DFT results

## cubic In3Se4 in P-43m, cubic, P on the Se site, 1-in-16 replacement
optPBE-vdW results
remark: doubtful: it includes the strain energy of another functional's geometry
substitution energy E_sub: 0.3 eV

## PdSeO3, neutral Pd vacancy in a sheet, 40 atoms per supercell
PBEsol results
remark: doubtful
vacuum work function: 5.5 eV

## rhombohedral MgCdZn2Te4 in R3m, rhombohedral, (11-20)-oriented surface, t_film = 11.0 Å
PBEsol results
electron affinity χ: 3.6 eV

## monoclinic MgCd7Se6Te2 in C2, monoclinic, neutral interstitial Li, pure-element reservoirs, 32-atom supercell
vdW-DF-cx results
remark: doubtful: it includes the strain energy of another functional's geometry
E_f: -0.3 eV

## trigonal In2Al4P3Sb3 in P3m1, trigonal, Si on the In site (next to 3 P and 1 Sb), 1-in-8 replacement
r²SCAN0 results
computed E_LUMO − E_HOMO: 0.000 eV

## rhombohedral Ag2Cu5 in R-3m, rhombohedral
PBEsol results
mean atomic volume: 13 Å^3/atom

## B2 LiTl, (110)-oriented surface, t_film = 12.1 Å
PBEsol results
remark: doubtful
surface energy σ: 0.5 J m⁻²

## rhombohedral SrBiO3 in R3, rhombohedral, neutral interstitial Li, pure-element reservoirs, 30-atom supercell
optB88-vdW results
remark: doubtful: it includes the strain energy of another functional's geometry
E_f: -1.8 eV